Simulation summary

cadmium telluride by r²SCAN => distance from Cd to Te (the 4 nearest Te) 2.84 Å, stretching force constant between Cd and Te (the 4 nearest Te) 3.1 eV/Å²